First-principles data

Formula; Space group; Case; Method; Remark; Fermi velocity averaged over the Fermi surface [×10⁵ m/s]
TaNiGe (tantalum nickel germanide); Pnma; r2SCAN structure, axes b < a < c; LAK; -; 3.38
intermetallic LuRhIn; Pnma; r2SCAN structure, axes b < a < c; LAK; -; 5.60
intermetallic LaAu₂; P6/mmm; r2SCAN structure; LAK; the lattice has imaginary phonons at 295 K in one or more functionals; 6.11
YCuSi; P63/mmc; r2SCAN structure; r²SCAN; -; 4.45
BaNi₂Si₂ (barium nickel silicide); Cmcm; r2SCAN structure, axes b < a < c; r2SCAN with spin–orbit coupling; -; 5.00
α-Ta₅Si₃; -; r2SCAN structure; LAK; -; 5.81
YAu2; I4/mmm; r2SCAN structure; HSE06; -; 8.75
intermetallic CaCu; P2₁/m; r2SCAN structure, axes b < a < c; LAK; -; 5.64